Simulation summary

Task: estimate the SevenNet-l3i5 (machine-learned potential) result for HfO12Pb4Sn2Zr (space group Amm2, #38) (remark: doubtful: the cell and its end members may not have kept one structure).
Answer: energy of mixing from Pb2HfSnO6 and Pb2ZrSnO6 in the Pmm2 structure -0.058 meV/atom